First-principles data

According to PBEsol on HSE06 geometries, the boron-zinc pair (B_{Si}–Zn_{Si}) in Si (charge 0, spin 1/2, about Cs symmetry, nucleus: Si with 4 Si at 2.36 to 2.37 Å, 3.81 Å from the atom with the most spin, mean of 2 alike, the lower in isotropic coupling's size of 2 such) (remark: the ground state is unsure; probably depends on the cell's size; the isotropic part lacks core polarization) has a ²⁹Si isotropic hyperfine coupling constant of -4.74 MHz and a silicon-29 dipolar hyperfine coupling constant (A∥ − A_iso)/2 of -2.40 MHz.